Simulation summary

SOGGA11 predicts that Fe6In5Pb (space group Immm) has a net moment of 0.96 μB/atom. r²SCAN-L gives Mn2RhB2 (space group Cmmm) (+1.5% shear strain between [010] and [001]) a net moment of 1.22 μB/atom. r²SCAN gives Tl4IrO4 (space group C2/m) a net moment of 0.33 μB/atom. r²SCAN+SOC predicts that NbCoPdSi2 (space group I-4m2) has a net moment of 0.24 μB/atom. DFT-LDA gives Ni3Zn (space group P4/mmm) a net moment of 0.23 μB/atom. TM predicts that BaVNiAs2 (space group I-4m2) has a net moment of 0.21 μB/atom. HSE predicts that KBaTi2O6 (space group Fm-3m) has a net moment of 0.10 μB/atom. GGA-PBEsol gives MnHgSeTe (space group Cm) a net moment of 0.00 μB/atom. r²SCAN predicts that Co4Pd3Pt (space group I4/mmm) has a net moment of 1.24 μB/atom. GGA-PBEsol predicts that Ce2FeCo3P4 (space group C222) has a net moment of 0.18 μB/atom. GGA-PBEsol gives L10 MnNi (remark: doubtful: it relaxed to a cell whose proportions differ from the given one's by over 8%) a net moment of 0.00 μB/atom. GGA-PBEsol gives TiNbO4 (space group I-4m2) (+2% uniaxial strain along [001]) a net moment of 0.10 μB/atom. optB88-vdW predicts that Fe7Al2 (space group P-3m1) (+3.6% biaxial strain in the (0001) plane, other dimensions held) has a net moment of 1.75 μB/atom. r²SCAN+SOC gives CoNi5 (space group P4/mmm) a net moment of 0.91 μB/atom. HSE predicts that Cs2NaMoF6 (space group Fm-3m) has a net moment of 0.30 μB/atom. SCAN+rVV10 gives ScMn2Si2 (space group I4/mmm) a net moment of 0.86 μB/atom. DFT-LDA gives Zn2Mn2S3Te (space group Pm) a net moment of 0.02 μB/atom. AM05 gives ZrTi2CuCd2 (space group I4/mmm) a net moment of 0.11 μB/atom. PBEsol+U predicts that MnTiF6 (space group Fm-3m) has a net moment of 0.62 μB/atom. GGA-PBEsol predicts that MnIrPtAu (space group Pmmm) has a net moment of 0.00 μB/atom. r²SCAN predicts that KLa2FeO6 (space group R-3) has a net moment of 0.30 μB/atom. DFT-LDA predicts that Co3N (space group P6322) has a net moment of 0.49 μB/atom. TM gives AgCoPd2As2 (space group P-4m2) (on the lattice of RhCoPd2As2) a net moment of 0.17 μB/atom. HISS gives SmAs2O4Br (space group P4/mmm) a net moment of 0.62 μB/atom.